[HSE06 on r2SCAN geometries] amorphous Ga-Zn oxide (Ga:Zn = 1:5), Zn atom (bonded to 4 O at 1.93 to 2.08 Å), defect-free, quenched sample 7 (remark: such values missed their lab check; a learned potential made the glass): electric quadrupole interaction constant C_Q(⁶⁷Zn) = 28.6 MHz
[r2SCAN] amorphous indium gallium zinc oxide with an atomic ratio of In:Ga:Zn = 2:1:3, Zn atom (bonded to 4 O; 2.81 Å from the defect) at interstitial H (charge +1; as a hydroxyl; nearest metals In at 2.4 Å, Zn at 2.4 Å, Zn at 2.5 Å, Zn at 2.6 Å and Zn at 2.7 Å) (remark: such values missed their lab check; a learned potential made the glass): electric quadrupole interaction constant C_Q(⁶⁷Zn) = 23.1 MHz, electric field gradient asymmetry parameter = 0.46
[HSE06 on r2SCAN geometries] amorphous In-Zn oxide (In:Zn = 1:5), Zn atom (bonded to 4 O at 1.89 to 2.06 Å), defect-free, quenched sample 3 (remark: such values missed their lab check; a learned potential made the glass): electric quadrupole interaction constant C_Q(⁶⁷Zn) = -22.0 MHz
[r2SCAN] amorphous indium-zinc oxide (1:3 In:Zn), Zn atom (bonded to 4 O; 3.16 Å from the defect) at an O vacancy with one H 3.0 Å away (charge -1; as H on metal; the missing O was bonded to 1 In and 3 Zn; the metals nearest to the vacant site are Zn at 1.4 Å, Zn at 1.5 Å, In at 2.1 Å, Zn at 2.5 Å and Zn at 3.2 Å) (remark: such values missed their lab check; a learned potential made the glass; it may ionize in a larger cell; metals trap two of the electrons, and in HSE06 such forms are almost never as stable as charge +1): electric quadrupole interaction constant C_Q(⁶⁷Zn) = 23.6 MHz, electric field gradient asymmetry parameter = 0.68
[HSE06 on r2SCAN geometries] InGaZnO4 in the amorphous phase, Zn atom (bonded to 4 O; 2.30 Å from the defect) at an O vacancy with one H 4.1 Å away (charge -1; as H on metal; the missing O was bonded to 2 Ga and 1 Zn; the metals nearest to the vacant site are In at 2.0 Å, In at 2.1 Å, In at 2.4 Å, Ga at 2.8 Å and Ga at 3.5 Å) (remark: such values missed their lab check; a learned potential made the glass; it may ionize in a larger cell; metals trap two of the electrons, and in HSE06 such forms are almost never as stable as charge +1): electric quadrupole interaction constant C_Q(⁶⁷Zn) = 17.5 MHz
[r2SCAN] amorphous Ga-Zn oxide (Ga:Zn = 1:1), Zn atom (bonded to 4 O; 3.16 Å from the defect) at interstitial H (charge -1; as H on metal; nearest metals Zn at 1.7 Å, Zn at 1.7 Å, Zn at 3.2 Å, Ga at 3.3 Å and Ga at 3.3 Å) (remark: such values missed their lab check; a learned potential made the glass; usually not the lowest form at this charge): electric quadrupole interaction constant C_Q(⁶⁷Zn) = 16.2 MHz, electric field gradient asymmetry parameter = 0.88
[HSE06 on r2SCAN geometries] amorphous indium gallium zinc oxide with an atomic ratio of In:Ga:Zn = 1:1:2, Zn atom (bonded to 4 O and 1 H; to 4 O without the defect; 1.87 Å from the defect) at an O vacancy with one H 2.1 Å away (charge -1; as H on metal; the missing O was bonded to 1 Ga and 3 Zn; the metals nearest to the vacant site are Ga at 1.5 Å, Zn at 1.7 Å, Zn at 1.8 Å, Zn at 2.0 Å and Zn at 3.3 Å) (remark: such values missed their lab check; a learned potential made the glass; it may ionize in a larger cell; metals trap two of the electrons, and in HSE06 such forms are almost never as stable as charge +1): electric quadrupole interaction constant C_Q(⁶⁷Zn) = -11.8 MHz
[HSE06 on r2SCAN geometries] amorphous gallium-zinc oxide (1:2 Ga:Zn), Zn atom (bonded to 4 O at 1.87 to 2.06 Å), quenched, defect-free, sample ID 4 (remark: such values missed their lab check; a learned potential made the glass): electric quadrupole interaction constant C_Q(⁶⁷Zn) = -24.5 MHz
[HSE06 on r2SCAN geometries] amorphous indium gallium zinc oxide with an atomic ratio of In:Ga:Zn = 1:3:6, Zn atom (bonded to 4 O at 1.92 to 2.05 Å) (the lower in coupling of 2 such), quenched, defect-free, sample ID 7 (remark: such values missed their lab check; a learned potential made the glass; the sign means little, as η is near 1): electric quadrupole interaction constant C_Q(⁶⁷Zn) = 21.6 MHz
[HSE06 on r2SCAN geometries] amorphous indium-zinc oxide (1:1 In:Zn), Zn atom (bonded to 4 O; 2.13 Å from the defect) at an O vacancy (charge +2; the missing O was bonded to 1 In and 2 Zn; nearest metals Zn at 2.1 Å, Zn at 2.1 Å, In at 2.5 Å, In at 3.4 Å and Zn at 3.5 Å) (remark: such values missed their lab check; a learned potential made the glass): electric quadrupole interaction constant C_Q(⁶⁷Zn) = -18.5 MHz
[HSE06 on r2SCAN geometries] amorphous gallium-zinc oxide (2:1 Ga:Zn), Zn atom (bonded to 4 O at 1.88 to 2.03 Å), quenched, defect-free, sample ID 6 (remark: such values missed their lab check; a learned potential made the glass): electric quadrupole interaction constant C_Q(⁶⁷Zn) = -24.2 MHz